Calculated properties

cubic Sc2O3, Ti_i diffusion, path: the lowest for long-range travel, charge +2 | DFT (PBEsol) (remark: not checked against measurements) | diffusion barrier: 2.16 eV | ΔVm (> 0 if the migration barrier rises under compression): 2.3 Å³
gaseous (SiH3)2O, name: disiloxane | binary-encounter-Bethe (BEB) theory on G0W0 levels//ωB97X-D3(BJ) (remark: not checked against measurements) | total electron-impact ionization cross section at 100 eV: 9.47 Å² | total electron-impact ionization cross section at 200 eV: 7.34 Å² | total electron-impact ionization cross section at 500 eV: 4.22 Å² | total electron-impact ionization cross section at 1000 eV: 2.53 Å²
clean (111) surface of iridium, O atom (in C5H7CuO2; bonded to C and Cu; one of 2 alike) of the adsorbed product of the step Cu(acac)2 → Cu(acac)* + acac*, θ = 0.98 nm⁻² | r2SCAN+rVV10 (remark: the product may have lower forms) | O-C bond distance: 1.27 Å | O-Cu bond distance: 1.91 Å | height h above the top non-H atom of the adsorbate-free slab: 3.3 Å
Pd2Si (space group P-62m), Ca on Pd's site, the lowest of the inequivalent sites, rich limits set by the pure elements or spontaneous vacancies, ignoring other compounds | PBEsol on r2SCAN geometries (remark: not checked against measurements) | defect formation energy of dissolved Ca, Pd-rich chemical potentials, bulk Ca reference: 0.10 eV | defect formation energy of dissolved Ca, Si-rich chemical potentials, bulk Ca reference: -1.04 eV
non-crystalline InGaZnO4 formed by cooling at 3 kelvin per picosecond, O atom (bonded to 1 In, 1 Ga and 1 Zn; 3.14 Å from the defect) at an O vacancy (charge +2; the missing O was bonded to 3 Ga; nearest metals Ga at 1.6 Å, Ga at 2.1 Å, Ga at 2.7 Å, Ga at 2.7 Å and In at 3.2 Å) | DFT (r2SCAN) (remark: not checked against measurements; a learned potential made the glass; includes a lasting rearrangement of the glass; without the cell's charged background, about 0.2 eV higher per unit of positive charge; with the core hole its sign may differ) | O 1s binding energy shift without final-state effects, relative to the O average in the defect-free film: 0.01 eV | O 1s binding energy shift in the initial-state approximation, relative to the same atom without the defect: -0.17 eV
Cd1 Te1, interstitial chlorine atom | r2SCAN+rVV10 with HSE06 band edges (remark: a lower state may be missing) | highest stable charge q: 1 e | lowest charge state that is stable: -1 e
hydroxylated monoclinic HfO2(-111), with 2.3 terminal OH and 2.3 bridging OH per nm², reaction O-Si(OEt)3* + H2O → O-Si(OH)(OEt)2* + EtOH (co-reactant's ligand exchange; following O-H* + Si(OEt)4 → O-Si(OEt)3* + EtOH; the grafted Si is bonded to two O of the surface), 1.31 nm² cell | transition-state theory on HSE06-D3(BJ)//r2SCAN+rVV10 (remark: r2SCAN+rVV10 missed its lab check on barriers; a higher saddle may lie on the way; the barrier may be largely the molecule's release from another site) | base-10 logarithm of the per-site rate (s⁻¹, per free site) of barrier crossing from the gas at 1 Torr and 300 °C: -2.8 | base-10 logarithm of the per-site rate (s⁻¹, per free site) of barrier crossing from the gas at 1 Torr and 400 °C: -2.1 | log10(k/s⁻¹) from the adsorbed state at 100 °C: -10.3 | log10(k/s⁻¹) from the adsorbed state at 200 °C: -5.4 | log10(k/s⁻¹) from the adsorbed state at 300 °C: -2.2 | log10(k/s⁻¹) from the adsorbed state at 400 °C: 0.0
the aqueous cleavage of the Si-H bond of Si(SiH3)2F-H (a cluster model of silicon) by OH⁻ with N(CH3)4⁺, 3 further explicit waters, etchant at 1 mol/L, its parts already together, associative path | r2SCAN-D4/SMD//B3LYP-D4 (remark: this method missed its lab check; the change with temperature is unreliable) | per-bond log10 TST rate (rate in s⁻¹) for 1 M preassociated etchant at T = 80 °C: 8.0
gaseous Zn(acac), name: (acetylacetonato)zinc | binary-encounter-Bethe (BEB) theory on G0W0 levels//ωB97X-D3(BJ) (remark: this method missed its lab check) | maximum total electron ionization cross section σ_max: 18.2 Å²
Si0.5Ge0.5(100), with OH on each dimer's Si and H on its Ge, on alternate sides of the row, C atom (in C5H2F6O2; bonded to O and 2 C, and to Ge of the surface) of reacted hexafluoroacetylacetone (enol) (inserted into a surface Ge-Si bond), coverage 0.82 per nm² | PBEsol ΔSCF on r2SCAN+rVV10 geometries (remark: its lab check passed, but had no case like this; one random arrangement of the alloy; other products may be lower) | C 1s core-level binding energy (CLBE, from the surface's pre-adsorption vacuum level, aligned to one measured peak): 291.16 eV
Ta(NH2)I5* dissociation to Ta(NH)I5* + H* over ε-TaN(10-11) with N termination | optB88-vdW//rev-vdW-DF2 (remark: the same calculation in rev-vdW-DF2 missed its lab check; only an estimate, as no saddle converged) | activation energy from the adsorbed reactant: 0.37 eV
amorphous Si3N4 with NH2 and NH surface densities of 4.3 and 4.3 nm⁻², etch step (*N)2(*NH)SiF + HF(g) → (*N)(*NH)SiF2 + *NH (HF breaking the Si-N back bond (to *N), with a neighbouring group of the surface as the proton's relay), Si site with initial bond lengths Si-F 1.61 Å and Si-N 1.70, 1.78, 1.82 Å, breaking the 1.82 Å bond, 1.16 nm² cell | r2SCAN+rVV10 (remark: its edge-sharing tetrahedra may be unusually reactive; one patch of a glass that a learned potential made; one site of one small amorphous model; the surface is metastable, as it has a lower form) | ZPE correction to the reaction energy (separated reactants → product): 0.14 eV
reaction Si2H6* → SiH3SiH2* + H* on Si-terminated IrSi(011) (axes b < a < c) precovered with 4.4 PF3 per nm², slab cell with a surface area of 1.57 nm² | harmonic transition-state theory on r2SCAN+rVV10//rev-vdW-DF2 (remark: the same calculation in rev-vdW-DF2 missed its lab check on clean surfaces' barriers; the surface itself rearranges; a bond is so stretched that an adsorbate may be little more than its pieces; the saddle has no imaginary mode on a rigid slab) | log10 of the reverse rate constant in s⁻¹ at 300 °C, per site at unit coverages: 5.1
Al3 Ir1 (space group #194), free-standing (11-20) nanofilm (thickness 0.64 nm), number of atomic layers N = 3 | PBEsol on rescaled r2SCAN geometries | density of states at the Fermi level: 0.370 states/(eV atom)
gaseous Pt(CH2CHCH2)Br | ωB97X-D3(BJ) | net dipole moment: 5.49 D
Ni_2 supported on non-terminated Ge(100) with a p(2×2) buckled-dimer structure, lowest-energy motif found, surface reactions not excluded | r2SCAN+rVV10 (remark: this method missed its lab check; an atom lies within the surface; the lowest form lies wholly beneath the top layer; it reacts with the surface, and a lower structure may well be missing) | Eb = [n E_adatom/slab − E_cluster/slab − (n − 1) E_slab]/n: -0.38 eV